Simulation summary

crystal  case  experimental value  theory  minimum optical phonon frequency ω_min at the Γ point (imaginary modes negative) [cm⁻¹]  lattice thermal conductivity at 300 K, averaged over x, y and z [W/m-K]  κL perpendicular to c at 300 K [W/m-K]  lattice thermal conductivity parallel to c (300 K) [W/m-K]  average κL at 300 K (isotopically pure) [W/m-K]
cubic aluminum antimonide  ε_[111] = -1%, uniaxial  unstrained AlSb (F-43m): thermal conductivity = 0.56 W/(cm K); unstrained AlSb (sphalerite, F-43m): thermal conductivity = 60 W/(m K) (300 K)  GGA-PBEsol  313.3  40.63  40.85  40.21  41.46